Computed values

With Tersoff (force field), we obtain for SiO₂ in C2/c (+1.6% biaxial strain in (010), no Poisson relaxation) an E_strained − E_unstrained of 3.443 meV/atom and an average in-plane normal stress (+ tensile, − compressive) of 2.163 GPa.
Calculations on Hf₃IrSi₄ in Pm with DFT (PBE) (remark: doubtful: it includes the strain energy of another functional's geometry) yield an E_f of -0.60 eV per atom.